Crystal	Symmetry	Theory	Remark	Result
2H-AgGaO2	-	r2SCAN + SOC	The undoped crystal's own electrons and holes change the coefficient by 10 μV/K or more up to 10¹⁸ per cm³ at 900 K, and the second set's often at heavier doping and lower temperature too. Those values hang on the gap, and on giving electrons and holes the same relaxation time. r2SCAN usually makes a gap too narrow. HSE06 gives these bands a gap of 2.05 eV	undoped conductivity over relaxation time (600 K) 0.00026 ×10¹⁸ per Ω m s
Sm3AlC	Pm-3m	hybrid DFT (HSE06)	-	undoped conductivity over relaxation time (300 K) 12 ×10¹⁸ per Ω m s; undoped conductivity over relaxation time (600 K) 20 ×10¹⁸ per Ω m s; undoped conductivity over relaxation time (900 K) 31 ×10¹⁸ per Ω m s